Simulation summary

1. rhombohedral KNbO3 (R3m): PBEsol0 calculated E_g (direct) 5.414 eV
2. TiSiO4 (I-4): GGA-PBEsol c33 125.4 GPa, c44 32.61 GPa, Hill-averaged Poisson ratio 0.384, longitudinal wave speed c_L in a polycrystal 8.441 km/s, transverse wave speed c_T in a polycrystalline solid 3.667 km/s, θ_D from elastic constants 449.9 K